Calculated properties

With DFT (r2SCAN), we obtain for WPt$_2$Cu [P4/mmm, #123] an elastic modulus c$_{11}$ of 441 GPa, an elastic modulus c$_{12}$ of 114 GPa, an elastic modulus c$_{13}$ of 204 GPa, an elastic modulus c$_{33}$ of 319 GPa, an elastic modulus c$_{44}$ of 137 GPa and an elastic modulus c$_{66}$ of 90.8 GPa.